First-principles data

Cs2C13As3 in P-3, (0001) face | r2SCAN+rVV10 | surface energy per unit area: 0.1 J/m²
LiPd2Sn in Fm-3m, (221) face | r2SCAN meta-GGA | surface energy per unit area: 1.0 J/m²